Sc3Au3Ga8 [#12], neutral gold vacancy (10-fold site), 28-atom cell, chemical potentials of the pure elements by MACE-MPA-0 (machine-learned potential) -> ΔE_f 0.53 eV